A (100) slab of HgCd2SeS2 (No. 44) (against: water) was studied in HSE06, as a correction to r²SCAN+rVV10, where its ionisation energy by HSE06 equals 6.31 eV and its electron affinity by HSE06 equals 5.10 eV.
A (061) slab of Fe5Ir7 (No. 65) was studied in r2SCAN, where its surface energy equals 2.36 J/m².
Within r2SCAN, a (102) slab of CdSiAsP (No. 24) is found to have a surface energy of 0.72 J/m².
Within r2SCAN, a (100) slab of Ba2LuAuO4 (No. 123) is found to have a surface energy of 0.78 J/m².
NbTe3 (P21/m) was studied in rev-vdW-DF2, where its formation energy equals -0.31 eV per atom.
Within r2SCAN, LaPdAg2 (No. 139) is found to have a density of 9.17 g/cm³, an energy above competing phases of 96 meV/atom, a cohesive energy of 3.82 eV/atom and a states at Fermi level of 0.44 per eV per atom.
Within r2SCAN, YTa3O9 (No. 11) is found to have a net magnetic moment of 0.00 μB per atom.
Within r²SCAN+rVV10, a neutral sulfur-site vacancy in AgHg2AlS4 (No. 121) is found to have a change of the net moment by a vacancy of 0.00 μB.
Within r²SCAN0, Ba24Sr11YbO36 (No. 47) (spin polarization neglected) is found to have a calculated band gap of 1.59 eV.
A (210) slab of MnP-type PtGe (No. 62) (slab: large) was studied in r2SCAN, where its adsorption energy of CO by r2SCAN equals -1.306 eV.
Within r²SCAN+rVV10, PtC2O4N3H8Cl2 (No. 2) is found to have a shear modulus of 7 GPa and a Young's modulus of 18 GPa.
Within TASK, Sr2ScGaO5 (Ima2) is found to have a calculated excess of the least direct gap over the band gap in TASK of 0.00 eV.